DFT results

the reaction MoOF3* → MoF3* + O* on Mo(110) by RPBE//rev-vdW-DF2 (remark: the saddle has no imaginary mode on a rigid slab; an earlier saddle may be higher) -> barrier height from the adsorbed reactant to the transition state 0.45 eV